Simulation summary

orthorhombic Al3AsSb2(010) [#44], 19.0 Å film / PBE0@PBE / calculated lowest direct bandgap 2.257 eV
trigonal TaNbN [#156] / r²SCAN+SOC / calculated VBM–CBM gap 0.00 eV